First-principles data

crystal; space group; system; method; remark; result
magnesium metasilicate post-perovskite; #63; +2% axial strain in the [010] direction; DFT (PBEsol); -; "E_strained − E_unstrained 3.823 meV atom⁻¹; uniaxial tensile stress (negative in compression) 7.455 GPa"
Mg4ZnCdO6; C2/m; -; hybrid DFT (HSE06); doubtful: it includes the strain energy of another functional's geometry; enthalpy of mixing ΔH_mix from the P3̄m1 end members Mg₂CdO₃ and Mg₂ZnO₃ 18.52 meV atom⁻¹
Cd₄ZnHgSe₆; #1; -; PET-OMat-S+D3(BJ) (machine-learned potential); -; bulk modulus K 51 GPa
CuAgBr₂Cl₂; #5; -; HSE06+D3(BJ); "not the ground state; doubtful: the cell isn't fully relaxed"; cell volume per atom 24.4 Å³/atom
CaPdRuSiGe; #20; -; SCAN; -; cell volume per atom 17.3 Å³/atom
Ba₂AlTaO₆ (barium aluminum tantalate); #225; -; r2SCAN+D3(BJ)-ATM; -; formation energy per atom -3.34 eV per atom
RhNiSi2; P4mm; -; DFT (PBEsol); doubtful: the cell is unstable against strain in DFT; "elastic modulus C11 209.4 GPa; elastic modulus C12 227.2 GPa; elastic modulus C13 152.1 GPa; elastic modulus C33 378.8 GPa; elastic modulus C44 120.4 GPa"
GaBN₂; #115; -; PET-OMAD-S (machine-learned potential); -; "lattice thermal conductivity (κ_xx + κ_yy + κ_zz)/3 at room temperature 84.99 W/(m K); phonon thermal conductivity perpendicular to the c-axis at room temperature 90.39 W/(m K); lattice thermal conductivity in the c direction at room temperature 74.20 W/(m K); isotopically pure lattice thermal conductivity κ_pure at room temperature, averaged over x, y and z 94.56 W/(m K)"
ordered ZrNbSn₀.₅Ge₀.₅; #63; -; PET-OMat-S (machine-learned potential); -; "Hill-averaged shear modulus G_H 51.64 GPa; Hill-averaged Young's modulus 136.9 GPa; maximum zone-centre vibrational frequency of the computational cell 260.3 cm^-1; Poisson's ratio from the Hill-averaged bulk and shear moduli 0.326; speed of sound (longitudinal, polycrystalline) 5.101 km/s; polycrystalline shear wave velocity 2.595 km/s"
SrCu₂GaSn; #44; -; hybrid DFT (HSE06); without LO-TO splitting; highest-frequency Γ mode without LO–TO splitting 199 cm^-1
RuAl₂; #139; +0.75% axial strain in the [001] direction; AM05+SOC; -; "E_strained − E_unstrained 0.516 meV atom⁻¹; uniaxial tensile stress (negative in compression) 1.641 GPa"
CaIn₂O₄ (calcium indate); #227; -3.6% biaxial (001) strain at constant perpendicular cell length; DFT (r2SCAN); -; "E_strained − E_unstrained 35.65 meV atom⁻¹; average in-plane stress (σ_xx + σ_yy)/2 (tensile > 0) -11.91 GPa"
FrFeF₆; #166; -; DFT (r2SCAN); -; lowest zone-center optical phonon frequency (negative if imaginary) -36.17 cm^-1
SrLaAuSTe₂; #63; biaxially strained by +1.6% in the (001) plane; DFT (r2SCAN); -; lowest zone-center optical phonon frequency (negative if imaginary) -38.90 cm^-1
Sr₂NbO₄; #139; in the Ba₂NbO₄ lattice; MACE-MPA-0 (machine-learned potential); without LO-TO splitting; highest-frequency Γ mode without LO–TO splitting 455 cm^-1
In₃BAl₂Sb₆; #25; -; optB88-vdW; doubtful: it includes the strain energy of another functional's geometry; formation energy per atom 0.04 eV per atom